Computed values

When Ti$_{4}$GeSi$_{7}$ (I2$_{1}$2$_{1}$2$_{1}$) is calculated with r2SCAN, the average Ti Bader charge is 1.26 e, the average Ge Bader charge is -0.66 e and the average Si Bader charge is -0.62 e. We ran r2SCAN on Pd2PtZn9 (P-1) and found that its average Pd Bader charge is -0.58 e, its average Pt Bader charge is -0.99 e and its average Zn Bader charge is 0.24 e. We ran r2SCAN on MnPd$_{3}$Cu$_{3}$ (P6$_{3}$/m) and found that its average Mn Bader charge is 0.84 e, its average Pd Bader charge is -0.31 e and its average Cu Bader charge is 0.03 e. When C$_{6}$H$_{16}$Cl$_{2}$CuN$_{8}$O$_{2}$S$_{2}$ (P2$_{1}$/c) is calculated with r2SCAN+rVV10, the average Cu Bader charge is 0.94 e, the average C Bader charge is 0.61 e, the average O Bader charge is -1.26 e, the average N Bader charge is -0.84 e, the average H Bader charge is 0.38 e and the average S Bader charge is 0.07 e. When Mg$_{2}$GaSbN$_{4}$ (Pmn2$_{1}$) is calculated with r2SCAN, the average Mg Bader charge is 1.70 e, the average Ga Bader charge is 1.65 e, the average Sb Bader charge is 2.32 e and the average N Bader charge is -1.84 e. When TaNbO$_{5}$ (Cc) is calculated with r2SCAN, the average Ta Bader charge is 3.07 e, the average Nb Bader charge is 2.85 e and the average O Bader charge is -1.19 e. When YBi (P63/mmc) is calculated with r2SCAN+rVV10, the average Y Bader charge is 1.69 e and the average Bi Bader charge is -1.69 e. When Ni$_{3}$Rh$_{2}$Ir$_{2}$ (C2/m) is calculated with r2SCAN, the average Ni Bader charge is 0.22 e, the average Rh Bader charge is -0.07 e and the average Ir Bader charge is -0.26 e. We ran r2SCAN on NiAs-type CoSb and found that its average Co Bader charge is -0.16 e and its average Sb Bader charge is 0.16 e. We ran r2SCAN on Mg$_{3}$Ni$_{2}$In (Fd-3m) and found that its average Mg Bader charge is 1.41 e, its average Ni Bader charge is -1.93 e and its average In Bader charge is -0.38 e. We ran r2SCAN on Ti$_{6}$MoPd (I4/mmm) and found that its average Ti Bader charge is 0.53 e, its average Mo Bader charge is -1.34 e and its average Pd Bader charge is -1.81 e. When CaLaNiFeO$_{6}$ (Pc) is calculated with r2SCAN+U, the average Ca Bader charge is 1.62 e, the average La Bader charge is 2.18 e, the average Ni Bader charge is 1.42 e, the average Fe Bader charge is 1.97 e and the average O Bader charge is -1.20 e. When CaMn2(P2O7)2 (P1) is calculated with r2SCAN+U, the average Ca Bader charge is 1.66 e, the average Mn Bader charge is 1.96 e, the average P Bader charge is 3.88 e and the average O Bader charge is -1.51 e. When YPt$_{3}$As (I4mm) is calculated with r2SCAN, the average Y Bader charge is 1.89 e, the average Pt Bader charge is -0.67 e and the average As Bader charge is 0.11 e. When CaFeRuSi$_{2}$ (I-4m2) is calculated with r2SCAN, the average Ca Bader charge is 1.38 e, the average Fe Bader charge is 0.13 e, the average Ru Bader charge is -1.00 e and the average Si Bader charge is -0.26 e. When Zr$_{4}$Co$_{3}$Al$_{16}$ (P4/mmm) is calculated with r2SCAN, the average Zr Bader charge is 1.07 e, the average Co Bader charge is -3.79 e and the average Al Bader charge is 0.45 e.